Compound, Symmetry, Case, Functional, Remark, Result
HfPtS4, P2/m, "ultrathin sheet, 1 layer", HSE06, doubtful: the cell's symmetry or starting geometry may have kept it from a lower structure, calculated lowest direct band-gap energy E_dir 2.071 eV
CaSrF4, R-3m, "neutral interstitial fluorine, 24-atom cell, from the pure elements", PBE, doubtful: it includes the strain energy of another functional's geometry, energy of formation 0.96 eV